## Al2NP [P3m1]
LDA results
volume: 14.6 Å3/atom